{"compound": "CdCuO2", "space_group": "P3m1", "method": "MACE-MPA-0 (machine-learned potential)", "lowest zone-center optical phonon frequency (negative if imaginary) [cm⁻¹]": 48.13}
{"compound": "V4Au5", "space_group": "I4/mmm", "method": "PET-MAD-S 1.6 (machine-learned potential)", "lowest zone-center optical phonon frequency (negative if imaginary) [cm⁻¹]": -30.38}
{"compound": "CSi7", "space_group": "R3m", "method": "GGA-PBEsol", "lowest zone-center optical phonon frequency (negative if imaginary) [cm⁻¹]": 87.30}
{"compound": "Sr2HfRuO6", "space_group": "I4/m", "method": "MACE-MPA-0 (machine-learned potential)", "lowest zone-center optical phonon frequency (negative if imaginary) [cm⁻¹]": -36.33}
{"compound": "NbMoS4", "space_group": "Cm", "method": "rVV10", "lowest zone-center optical phonon frequency (negative if imaginary) [cm⁻¹]": 139.4}
{"compound": "zinc-blende CdSe", "space_group": "F-43m", "system": "+1% biaxial strain in the (001) plane", "method": "GGA-PBE", "lowest zone-center optical phonon frequency (negative if imaginary) [cm⁻¹]": 154.7}
{"compound": "magnesium sulfide", "space_group": "F-43m", "system": "uniaxial ε_[111] = +1.5%, ε⊥ = 0", "method": "r²SCAN", "lowest zone-center optical phonon frequency (negative if imaginary) [cm⁻¹]": 327.7}
{"compound": "LiMgH2", "space_group": "P4/mmm", "method": "MACE-MPA-0 (machine-learned potential)", "lowest zone-center optical phonon frequency (negative if imaginary) [cm⁻¹]": -286.8}
{"compound": "Eu2STe", "space_group": "P4/mmm", "method": "SevenNet-l3i5 (machine-learned potential)", "lowest zone-center optical phonon frequency (negative if imaginary) [cm⁻¹]": 27.02}
{"compound": "Zr3Ti5Si8", "space_group": "Pmm2", "method": "PET-OMAD-S (machine-learned potential)", "lowest zone-center optical phonon frequency (negative if imaginary) [cm⁻¹]": -92.30}
{"compound": "ZrWO5", "space_group": "I4mm", "method": "CHGNet 0.3.0 (machine-learned potential)", "lowest zone-center optical phonon frequency (negative if imaginary) [cm⁻¹]": -176.5}
{"compound": "B3 zinc oxide", "system": "under biaxial strain of +2% in the (111) plane", "method": "PET-MAD-S 1.6 (machine-learned potential)", "lowest zone-center optical phonon frequency (negative if imaginary) [cm⁻¹]": 372.2}